Simulation summary

Compound & Space group & Theory & Volume [Å³/atom] \\
\hline
MgCd₄S₅ (magnesium cadmium sulfide) & I-4 & vdW-DF3-opt2 & 24.9 \\